Q: What does r2SCAN, of the electrons alone, at long wavelengths give for Cs₂AgNbTe₄ (Fddd, orthorhombic)?
A: The birefringence is 0.317 and the refractive index (RI) is 2.344.